Simulation summary

crystal, space group, theory, shortest Re–O bond length [angstrom], shortest K–O bond length [angstrom]
K3ReO4, I-42m, DFT-r2SCAN, 1.82, 2.67